First-principles data

nickel(II) oxide (space group R-3m), under uniaxial strain of -2% in the [11-20] direction by DFT (PBEsol) (remark: doubtful) -> effective mass of electrons 0.91 mₑ